| Formula | Case | Method | Remark | Result |
|---|---|---|---|---|
| amorphous Ga-Zn oxide (Ga:Zn = 1:2) | Zn atom (bonded to 4 O; 3.26 Å from the defect) at an O vacancy holding one H (charge +1; as H on metal; the missing O was bonded to 1 Ga and 2 Zn; nearest metals Ga at 1.8 Å, Zn at 1.9 Å, Zn at 2.4 Å, Zn at 3.3 Å and Zn at 3.4 Å) | LAK on r2SCAN geometries | such values missed their lab check; a learned potential made the glass | ⁶⁷Zn quadrupole coupling constant (C_Q) 16.0 MHz |
| bare, unpassivated (001) surface of the monoclinic polymorph of ZrO₂ | surface Zr atom (bonded to 5 O, and to S of the adsorbate; 0.8 Å below the adsorbate-free surface's top heavy atom) beside reacted EtSH (split into C2H5S (on Zr) and H (on O)), coverage 0.93 per nm² | r2SCAN+rVV10 | the surface is metastable, as it has a lower form; other products may be lower | shortest Zr–O bond length 2.03 angstrom; distance from Zr to its farthest bonded O neighbor 2.31 angstrom; length of the Zr-S bond to the adsorbed species 2.68 angstrom |